Computed values

Within DFT (PBE), orthorhombic ordered In0.5Ga0.5Sb0.5As0.5 (Pmm2) is found to have a cell volume per atom of 29.8 Å³ per atom. rhombohedral LiCd (R-3m) was studied in DFT (PBEsol), where its D_calc equals 5.293 g/cm3, its nearest-neighbor distance averaged over all atoms equals 2.959 Å, its a equals 3.003 Å, its c lattice constant equals 14.39 Å and its ⟨d⟩ from the Li site to its 6 NNs equals 2.959 Å. Within DFT (PBE), rhombohedral CdHgAsI (R3m) (+0.75% biaxial strain in the (11-20) plane) is found to have a strain energy per atom of 0.193 meV atom⁻¹ and an average in-plane stress (tensile positive) of 0.186 GPa. Within r2SCAN+D3(BJ), In2SeS (P-6m2) (+2% biaxial strain in the (0001) plane) is found to have a reciprocal of the direction-averaged inverse hole effective mass of 0.214 mₑ, a strain energy per atom of 6.038 meV atom⁻¹ and an average in-plane stress (tensile positive) of 1.689 GPa. A 2D form of tantalum(IV) selenide (TaSe2) (+1.5% uniaxial strain along a shortest lattice vector, other dimensions held) was studied in DFT (r2SCAN), where its lowest optical phonon frequency at Γ (imaginary shown as negative) equals 133.2 cm^-1. Within HSE06@PBE, Ga2AlP3 (Cmc21) (Cmc21 order with 44% unlike pairs) is found to have a calculated lowest direct band-gap energy E_dir of 2.447 eV. Within revPBE, rhombohedral In6GaSb7 (R3m) (-0.8% biaxial strain in the (0001) plane) (remark: doubtful) is found to have a D(E) averaged from about 0.4 eV below to about 0.4 eV above EF of 0.039 states/eV per atom. A sheet of Sb4Se3Te3 (+3% biaxial strain in its plane) was studied in DFT (r2SCAN), where its electron band mass equals 0.13 mₑ.